compound & symmetry & functional & remark & net magnetic moment [μB per atom] & experiment \\
\hline
orthorhombic GeBrF & No. 19 & r2SCAN+rVV10 & - & 0.00 & - \\
orthorhombic NaSrSb & No. 62 & r2SCAN+rVV10 & - & 0.00 & - \\
orthorhombic Be(N3)Cl & No. 62 & r2SCAN+rVV10 & - & 0.00 & - \\
Pb2Th5O12 & I4/mmm & rev-vdW-DF2 & - & 0.00 & - \\
Hg2SCN & C2/m & optB88-vdW & - & 0.00 & - \\
trigonal CdSb7As & No. 156 & DFT-PBEsol & - & 0.00 & - \\
cubic NaCaAl4 & No. 216 & DFT-PBEsol & - & 0.00 & - \\
orthorhombic AlSeBr & No. 62 & r2SCAN+rVV10 & - & 0.00 & - \\
WSeS & P-3m1 & r2SCAN+rVV10 & - & 0.00 & - \\
tetragonal CsZnPS4 & No. 85 & r2SCAN+rVV10 & - & 0.00 & - \\
trigonal NaMnIO6 & No. 149 & r2SCAN+U & the magnetic order is undecided & 0.33 & - \\
tetragonal dicobalt boride & No. 140 & r2SCAN+rVV10 & - & 0.89 & saturation moment per atom 0.507 μB (Al2Cu type, bulk magnetic measurements) \\
RbWOCl5 & P1 & r2SCAN+rVV10 & - & 0.00 & - \\
tetragonal YbAg8 & No. 141 & DFT-r2SCAN & - & 0.00 & - \\
hexagonal KTlTe2 & No. 194 & r2SCAN+rVV10 & - & 0.00 & - \\
Ir4Zn3Ge & Im-3m & DFT-r2SCAN & - & 0.00 & - \\